First-principles data

V2HfTa2C5 [Immm]; PBE; theoretical band gap 0.00 eV
CdTe, (110) film, about 14 Å thick, with S for the outermost Te; HSE06@PBE; ionization energy 5.76 eV
AlN (aluminum nitride), neutral Al interstitial, 36-atom supercell, Al-rich conditions; PBEsol (remark: doubtful: it includes the strain energy of another functional's geometry); formation energy 9.38 eV
ReNCl4 (rhenium nitride tetrachloride) [I4], O substituting for N, 1 out of 4; PBEsol (remark: doubtful: the moment doesn't fit the electron count, so bands are partly filled on this k-mesh); net spin moment of the cell 0.853 μB; largest spin moment on one atom 0.538 μB
HfTiS4 [Cmmm], (010) surface, 8.4 Å film; r²SCAN; mean distance to the nearest neighbour 2.359 Å; distance between the film's outermost nuclei 7.911 Å; shortest distance between two atoms 2.269 Å
(110)-oriented rocksalt lead selenide surface [Fm-3m], 8.8 Å slab; r²SCAN+rVV10; electron affinity 3.45 eV; vs observed: PbSe (Fm-3m): electron affinity 4.2 eV
Hf2CSn MAX phase; r²SCAN (remark: doubtful); density of states within about 0.4 eV of the Fermi level 0.339 states/eV per atom
YPtSb (yttrium platinum antimonide) [F-43m], neutral vacant Pt site, vs. pure elements, 24 atoms/cell; PET-OMAD-S (machine-learned potential); formation energy 1.60 eV
marcasite LiO2 [Pnnm], (001) surface, 6.6 Å film; PBEsol; work function 4.83 eV
InGaZnO4 [R3m], neutral Ga-on-In antisite, 28-atom cell; HSE06@PBE; theoretical widest gap near the Fermi level 2.983 eV; theoretical gap between filled and empty levels 2.983 eV; vs observed: undoped InGaZnO4 (phase not stated): band gap 3.4 eV
HgSnSe3 [P3m1], atomically thin sheet, 1L; PBE+D3(BJ) (remark: doubtful); work function 5.88 eV
(10-10)-oriented LiTlGe surface [P6_3mc], 15.6 Å slab; PBEsol; surface energy 0.51 J/m2
(100)-oriented Sr2TiSnO6 surface [I4/m], 5.6 Å slab; PBEsol; surface energy 0.99 J/m2
(010)-oriented ordered NbAs0.5P0.5 surface [Imm2], 6.8 Å slab; PBE; density of states within about 0.2 eV of the Fermi level 0.629 states/eV per atom
Co3NiSi8 [Pm-3m], Ru substituting for Ni, 1 out of 4; PBE; lattice constant a 5.388 Å; mean distance from the doped site to its 8 nearest neighbours 2.429 Å; change in volume per atom 1.039 %
HfZr2N3 [Immm], (001) surface, 4.8 Å film; vdW-DF-cx; work function 2.67 eV